First-principles data

Task: estimate the r²SCAN molecular dynamics result for one impact of a neutral 25 eV Ar atom on fluorinated monoclinic HfO2(-111) at a coverage of 18.3 F nm⁻² (0° incidence, line of flight 1.88 Å from a F atom sitting 1.8 Å above the top and 1.18 Å from another F atom sitting 1.2 Å above the top, T_slab = 0 K, depths below the topmost host atom (negative above)) (remark: the total energy wasn't well conserved; one trajectory, not a mean).
Answer: projectile kinetic energy at 1.2 fs 25.01 eV, projectile kinetic energy at 7.1 fs 24.89 eV, projectile kinetic energy at 13.1 fs 23.79 eV, projectile kinetic energy at 19.3 fs 18.79 eV, projectile kinetic energy at 22.1 fs 15.34 eV and projectile kinetic energy at 27 fs 10.66 eV

Task: estimate the r²SCAN molecular dynamics result for one impact of a neutral 25 eV Cl atom on Cl-terminated Si(100)-(2×1) (one Cl per dimer atom) (0° incidence, line of flight 1.91 Å from Si located 1.2 Å under the top and 0.14 Å from Si located 2.5 Å under the top, surface temperature 0 K, depths relative to the host's highest atom, below positive) (remark: one trajectory, not a mean).
Answer: projectile kinetic energy at 0.8 fs 25.28 eV, projectile kinetic energy at 6.1 fs 25.27 eV, projectile kinetic energy at 11.5 fs 24.97 eV, projectile kinetic energy at 16.9 fs 24.56 eV, projectile kinetic energy at 22.4 fs 24.32 eV and projectile kinetic energy at 27.9 fs 24.54 eV

Task: estimate the r²SCAN molecular dynamics result for one impact of a neutral 25 eV Ar atom on Si–H-terminated α-cristobalite SiO2(101) (4.9 Si–H nm⁻²) (at normal incidence onto a 0 K slab, aimed 0.1 Å from the highest Si, flight line 0.68 Å from H (1.3 Å above the top) and 0.10 Å from Si (at the top), depth below the top host atom, heights above it negative) (remark: the total energy wasn't well conserved; one trajectory, not a mean).
Answer: projectile kinetic energy at 1.2 fs 25.00 eV, projectile kinetic energy at 7.1 fs 24.83 eV, projectile kinetic energy at 13 fs 23.76 eV, projectile kinetic energy at 19.7 fs 20.43 eV, projectile kinetic energy at 26.2 fs 15.27 eV and projectile kinetic energy at 31.6 fs 4.90 eV